{"compound": "Al3Cu3Ag", "space_group": "R3m", "system": "(11-20)-oriented surface, t_film = 4.1 Å", "method": "DFT (r2SCAN)", "remark": "doubtful: the cells may differ in a second way, such as a distortion that only some of them made, so their differences needn't come from the stated change", "avg. NN distance rNN [angstrom]": 2.488, "film thickness measured between the outermost atomic centers [angstrom]": 2.943, "minimum interatomic distance [angstrom]": 2.289}